We ran r²SCAN on SnS-type Sn$_{2}$STe monolayer, SnS side up and SnTe side down (structural relaxation initialized in a polar state) (remark: not checked against measurements) and found that its lattice constant along the armchair axis is 4.811 Å, its lattice constant along the zigzag axis is 4.203 Å, its thickness between its outer atomic planes is 2.86 Å, its polar displacement of the metals along the armchair axis is 0.522 Å, its in-plane 2D polarization is 365 pC/m and its electrostatic potential step (vacuum above minus below) is 0.040 V.